Computed values

Within PBE0-D3(BJ)//ωB97X-D3(BJ), the gas-phase dissociative ionization e⁻ + GaBr3(NHMe2) → GaBr3 + HNMe2⁺ + 2 e⁻ (remark: not checked against measurements) is found to have a thermochemical threshold energy at 0 K of 9.57 eV.
Within r2SCAN ΔSCF on r2SCAN+rVV10 geometries, a Cl atom (bonded to Ta; Cl-Ta 2.29 Å; one of 2 alike) of intact adsorbed TaCl5 on a-InGaZnO4 (6.9 OH/nm²) (θ = 0.86 nm⁻²) (remark: not checked against measurements; one small patch, and a learned potential made the glass; the surface is metastable, as it has a lower form; at best metastable, as a reacted form is lower; a bond of the surface opens) is found to have a core-level Cl 2p3/2 binding-energy shift (relative to Cl bonded to Ta in gaseous TaCl5, 2.32 Å from its heavy neighbour) of -1.58 eV, an initial-state part of the Cl 2p3/2 shift (relative to Cl bonded to Ta in gaseous TaCl5, 2.32 Å from its heavy neighbour) of -0.74 eV and a final-state (screening) part of the Cl 2p3/2 shift (relative to Cl bonded to Ta in gaseous TaCl5, 2.32 Å from its heavy neighbour) of -0.84 eV.
SiH3Cl on fluorinated α-Al2O3(0001), bridging F density 15.3 × 10¹⁴ cm⁻² (undissociated, 0.73 molecules/nm²) was studied in rev-vdW-DF2//r2SCAN+rVV10 (remark: not checked against measurements), where its adsorption energy (negative if bound) equals -0.21 eV.
LaCuGe2 [Cmcm] (r2SCAN-relaxed structure, c < a < b) was studied in r2SCAN + Boltzmann transport with a constant mean free path (remark: this method missed its lab check; the mean Hall coefficient's sign depends on the scattering that is assumed; the bands' parts of the mean Hall coefficient nearly cancel, so unequal scattering could change even its sign; so anisotropic that a polycrystal's value can lie far from the mean), where its ordinary weak-field Hall coefficient at 295 K (negative if electron-like) (field along a) equals 0.266 ×10⁻¹⁰ m³/C, its ordinary weak-field Hall coefficient at 295 K (negative if electron-like) (field along b) equals -1.60 ×10⁻¹⁰ m³/C, its ordinary weak-field Hall coefficient at 295 K (negative if electron-like) (field along c) equals 0.688 ×10⁻¹⁰ m³/C and its ordinary weak-field Hall coefficient at 295 K (negative if electron-like) (averaged over directions) equals -0.217 ×10⁻¹⁰ m³/C.
the aqueous equilibrium [SbF3(OH)3]⁻ + HF ⇌ [SbF4(OH)2]⁻ + H2O was studied in ωB97M-V/SMD//B3LYP-D4 with 12 explicit outer waters (remark: not checked against measurements, and ωB97M-V/SMD's mean absolute error on binding constants is 1.8 log units), where its log10 of the equilibrium constant at 25 °C equals 1.9 and its standard Gibbs energy of reaction at 25 °C equals -11.1 kJ/mol.
Ta3Be2 [P4/mbm] (averaged over orientations, single crystal with fully diffuse surfaces) was studied in RPBE + a Boltzmann size-effect model (remark: not checked against measurements; its bulk resistivity comes from a calculation that missed its lab check; the phonons aren't converged), where its thin-film resistivity at 295 K (5 nm thick) equals 44.4 μΩ cm, its thin-film resistivity at 295 K (10 nm thick) equals 39.1 μΩ cm, its thin-film resistivity at 295 K (20 nm thick) equals 36.6 μΩ cm and its thin-film resistivity at 295 K (50 nm thick) equals 35.1 μΩ cm.
Within a collision-limit estimate on r2SCAN-D4//PBE0-D3(BJ) with Lindemann falloff, the gas-phase reaction OCHNCO → NCHO + CO (remark: not checked against measurements; the products need a change of spin) is found to have a log10 of an upper bound on the rate constant in s⁻¹ (300 °C, in 100 Pa of N2) of -18.4.
the reaction SiN(C(CH3)(NCH(CH3)2))(CH(CH3)2)* → iPr-amd* + Si* on Si-terminated CoSi2(111) (iPr-amd: N,N'-diisopropylacetamidinate) was studied in rev-vdW-DF2 (remark: not checked against measurements), where its reaction energy (each species adsorbed separately) equals 0.52 eV.
gaseous TaCl(OiPr)4 was studied in PBE0-D3(BJ), where its Ta-Cl distance (centre to ligand) equals 2.446 Å, its shortest Ta-O distance (centre to ligand) equals 1.867 Å, its longest Ta-O distance (centre to ligand) equals 1.881 Å, its intrinsic atomic orbital charge on the central Ta equals 1.75 e and its Bader charge on the central Ta equals 2.96 e.
Within ωB97X-D3(BJ), gaseous Mo(NtBu)2 (name: bis(tert-butylimido)molybdenum) (remark: a ground state's spin is unsure) is found to have a Hirshfeld charge on the Mo atom of 0.51 e, a Hirshfeld charge on each tert-butylimido ligand of -0.26 e, a Hirshfeld spin population on the Mo atom of 1.92 and a Hirshfeld spin population on each tert-butylimido ligand of 0.04.
A nearest-neighbor B_Si–S_O pair in alpha-quartz SiO2 [P3221] (defect charge +2, C1 point symmetry) was studied in DFT-r2SCAN, where its mean distance from B to 2 O neighbours (for the defect's B) equals 1.331 Å and its net spin moment equals 1 μB.
Within ωB97M-V//PBE0-D3(BJ), the gas-phase reaction Bi(OEt)3 + H2O → Bi(OH)(OEt)2 + EtOH (remark: not checked against measurements) is found to have a reaction enthalpy at 298 K of 2.3 kJ/mol, a Gibbs energy of reaction at 298 K and 1 bar of -4 kJ/mol, a Gibbs energy of reaction at 500 K and 1 bar of -11 kJ/mol and a Gibbs energy of reaction at 700 K and 1 bar of -17 kJ/mol.
Within ωB97M-V/C-PCM//B3LYP-D4, the aqueous cleavage of the Si-N bond of Si(OH)2-NH in the ring Si(OH)2NH(SiH2NH)3 (a cluster model of silicon nitride) by water (helped by H3PO4) (3 further explicit waters, etchant at 1 mol/L, associative path) (remark: this method missed its lab check; ωB97M-V's Si-N barriers are far below those from measured etch rates) is found to have a Gibbs energy barrier at 25 °C (largest rise from the reactants or any minimum reached first) of 65.2 kJ/mol and a log10 of the Eyring rate per bond in s⁻¹ (25 °C, 1 mol/L of etchant) of 1.4.
a rearranged form of bare β-Ga2O3(010), after adsorbing 5.1 HBr per nm² (1.37 nm² cell) was studied in r2SCAN+rVV10 (remark: a rebuilt layer, which a real surface needn't reach), where its mean Bader charge before the modification (surface O bonded to 1 H of the added atoms) equals -1.26 e, its mean Bader charge after the modification (surface O bonded to 1 H of the added atoms) equals -1.28 e, its mean length of the intact back bonds to Ga before the modification (surface O bonded to 1 H of the added atoms) equals 1.881 Å and its mean length of the intact back bonds to Ga after the modification (surface O bonded to 1 H of the added atoms) equals 1.891 Å.
the reaction cyclo[CH(SiI2)CHCHCHCH]* → (Cp)* + SiI2* on Si-terminated hexagonal MoSi2(10-11) was studied in harmonic transition-state theory on r2SCAN+rVV10//rev-vdW-DF2 (remark: the same calculation in rev-vdW-DF2 missed its lab check on barriers; the surface itself rearranges), where its log10 of the forward rate constant in s⁻¹ (200 °C) equals 3.5, its log10 of the forward rate constant in s⁻¹ (300 °C) equals 5.3, its log10 of the forward rate constant in s⁻¹ (400 °C) equals 6.6 and its log10 of the backward rate constant in s⁻¹ (300 °C, per site at unit coverages) equals 4.4.
Within PBEsol ΔSCF on r2SCAN+rVV10 geometries, a surface Hf atom (bonded to 6 O and 2 H, and to B of the adsorbate; 1.3 Å below the adsorbate-free surface's top heavy atom) beside reacted B2H6 (rearranged) on clean monoclinic HfO2(-111) surface (θ = 0.76 nm⁻²) (remark: its lab check passed, but had no case like this; its calibration, in a metal, may not carry over; other products may be lower; less sure for a transition metal in a compound) is found to have a core-level Hf 4f7/2 binding energy (from the vacuum level of the adsorbate-free surface, calibrated to one measured line) of 21.32 eV.
The reaction HfCp(NMe2)3 → C11H22HfN3* + H* (by C-H scission; HfCp(NMe2)3 = (cyclopentadienyl)tris(dimethylamido)hafnium) at a full inhibitor layer of 1,2,4-triazole (bound by triazole → C2H2N3* + ½ H2; 5.4 per nm²), less one molecule per cell, on bare Cu(111) surface (in-plane cell area 1.48 nm²) was studied in r2SCAN+rVV10 (remark: the inhibitors move aside, over an unknown barrier), where its Bader charge of the reacting Cu atom at the transition state equals 0.07 e, its Bader charge of the reacting C atom at the transition state equals 0.56 e and its Bader charge of the reacting H atom at the transition state equals -0.17 e.
a single Ta adatom on the Ni(111) surface was studied in RPBE, where its distance to the nearest Ni atom (at its lowest site) equals 2.26 Å, its height above the clean surface's outermost atom (at its lowest site) equals 1.66 Å, its Bader charge (at its lowest site) equals 0.82 e, its magnitude of its Hirshfeld spin moment (at its lowest site) equals 0.20 μB and its energy in the hcp hollow less that in the fcc hollow equals -0.100 eV.
Within scalar-relativistic LDA, an isolated pair of neutral H and Os atoms (lowest electronic state found, classical scattering by the repulsive part of the potential, by centre-of-mass energy) (remark: not checked against measurements) is found to have a momentum-transfer cross section (at 100 eV) of 1.17 Å², a momentum-transfer cross section (at 300 eV) of 0.588 Å², a momentum-transfer cross section (at 1000 eV) of 0.229 Å² and a momentum-transfer cross section (at 3000 eV) of 0.0847 Å².
an overlayer of CHC on Si-terminated MnP-type RhSi(011) (axes b < a < c) (slab cell with a surface area of 1.58 nm²) was studied in rev-vdW-DF2 (remark: not checked against measurements; the surface itself rearranges; lies above a mixture of thinner and denser layers in rev-vdW-DF2), where its mean formation energy per adsorbate (5.1 per nm², against CH4(g) and H2(g)) equals 3.71 eV and its mean formation energy per adsorbate (7.6 per nm², against CH4(g) and H2(g)) equals 3.87 eV.
A surface Al atom (bonded to 9 Al, and to Si of the adsorbate; 0.2 Å above the adsorbate-free surface's top heavy atom) beside reacted SiCl4 (split into Cl3Si (on Al) and Cl (on Al)) on pristine Al(111) (θ = 0.91 nm⁻²) was studied in RPBE ΔSCF on r2SCAN+rVV10 geometries (remark: its lab check passed, but had no case like this; other products may be lower), where its core-level Al 2p3/2 binding energy (from the Fermi level, calibrated to one measured line) equals 72.63 eV and its core-level Al 2p3/2 binding-energy shift (relative to the substrate's own line) equals -0.01 eV.
Within r2SCAN with semicore states, an O atom (bonded to 3 In and 1 Zn at 1.94 to 2.27 Å) in amorphous In-Ga-Zn-O (In:Ga:Zn = 4:1:1) (melt-quench model no. 4, without defects) (remark: such values missed their lab check; a learned potential made the glass) is found to have a quadrupole coupling C_Q of ¹⁷O of 2.24 MHz.
Within PBEsol + Landauer transport, manganese on the Ru sublattice at the Σ3 (111)[1-10] symmetric tilt grain boundary in RuAl with the CsCl structure (solute coverage of 3.24 nm⁻²) (remark: the same calculation in r2SCAN missed its lab check on pure metals' clean boundaries; the functionals differ widely on the added resistance; what a magnetic solute adds depends strongly on the functional; may not be converged) is found to have a specific resistance of one spin channel alone (spin up) of 2.38 fΩ m² and a specific resistance of one spin channel alone (spin down) of 4.01 fΩ m².
Interstitial N in wurtzite ZnO [P63mc] (charge +1, Cs symmetry, local vibrational mode: the 2nd highest of 2, mostly of atoms other than the defect's N, in a phonon gap) was studied in PBEsol at r2SCAN's lattice (remark: its lab check passed, but had no case like this), where its harmonic wavenumber equals 334 cm-1.
gaseous AlBr3(C2H4) (name: tribromo(ethylene)aluminium) was studied in ωB97M-V//ωB97X-D3(BJ), where its change in the cation's energy on relaxing from the neutral's geometry equals -0.70 eV and its change in the anion's energy on relaxing from the neutral's geometry equals -1.68 eV.
a pair of neutral Ar and W atoms in vacuum (zero of energy at infinitely separated atoms, lowest electronic state obtained) was studied in scalar-relativistic ωB97M-V (remark: not checked against measurements), where its interaction energy (0.3 Å apart) equals 7718.3 eV, its interaction energy (0.35 Å apart) equals 5158.5 eV, its interaction energy (0.4 Å apart) equals 3561.2 eV, its interaction energy (0.45 Å apart) equals 2502.3 eV, its interaction energy (0.5 Å apart) equals 1794.5 eV and its interaction energy (0.6 Å apart) equals 990.5 eV.
Within DFT-r2SCAN, interstitial H in amorphous Ga-Zn oxide (Ga:Zn = 5:1) (174-atom sample no. 6) (remark: a learned potential made the glass; not checked against measurements; the RPA puts such levels lower in energy) is found to have a transition level below conduction band (+1/-1, between each charge's most stable site, counting only the hydride at -1) of -0.63 eV and a transition level below conduction band (+1/-1, between each charge's most stable site) of -0.53 eV.
A Ta_Si center in zinc-blende GeSi (chemical potentials referenced to the elemental phases) was studied in r2SCAN with HSE06 band edges (remark: not checked against measurements), where its formation energy with Fermi level in mid gap equals 3.67 eV and its most stable charge with Fermi level in mid gap equals 0.00 e.
Zn on Ti's site in cubic SrTiO3 [Pm-3m] (with the pure elements as reservoirs) was studied in DFT-HSE06 (remark: a hybrid suits this metal reservoir poorly; not checked against measurements), where its formation energy with Fermi level in mid gap equals 7.09 eV, its most stable charge with Fermi level in mid gap equals -2 e, its formation energy with Fermi level at valence band top (charge +2) equals 8.56 eV, its formation energy with Fermi level at valence band top (charge +1) equals 8.80 eV and its formation energy with Fermi level at valence band top (charge -2) equals 10.42 eV.
Al(Me-amd)(CH3) adsorbed on Al/Ir-terminated IrAl(110) (Me-amd: N,N'-dimethylacetamidinate) was studied in optB88-vdW//rev-vdW-DF2 (remark: the same calculation in rev-vdW-DF2 missed its lab check), where its formation energy (against Al(s), CH4(g), NH3(g) and H2(g)) equals 1.45 eV.
dissociative ionization of gaseous IrI(CO) to IrI⁺ + CO + 2e⁻ by electron impact was studied in ωB97M-V//ωB97X-D3(BJ) (remark: not checked against measurements; a ground state's spin is unsure), where its thermochemical threshold energy at 0 K equals 10.89 eV.
the gas-phase dissociation InMe2(SiMe3) → InMe2 + SiMe3 was studied in PBE0-D3(BJ)//ωB97X-D3(BJ) (remark: not checked against measurements), where its bond dissociation energy at 0 K equals 2.55 eV.